First-principles data

AcGe3 (P63/mmc) / r2SCAN meta-GGA / total magnetic moment per atom: 0.00 μB per atom